| formula | case | theory | remark | shortest Cl–Cu_surf bond distance [Å] | length of the longest bond from chlorine to surface copper [Å] | vertical distance above the highest heavy atom of the adsorbate-free surface [Å] |
|---|---|---|---|---|---|---|
| bare Cu(111) surface | Cl atom (bonded to 3 Cu of the surface) of the adsorbed product of the step BCl3 → BCl2* + Cl*, coverage 1.14 × 10¹⁴ cm⁻² | r2SCAN+rVV10 | the product may have lower forms | 2.35 | 2.37 | 1.9 |